r2SCAN+rVV10 predicts that one Au atom adsorbed on a freestanding 1H-MoS₂ monolayer bearing one upper-surface V_S, at 4% biaxial tension (relaxed adsorption configuration, approached from below) has a Bader charge of Au of 0.08 e, a Hirshfeld moment of Au of 0.03 μB, a net spin moment of 1 μB and a shortest Au-S distance of 2.24 Å.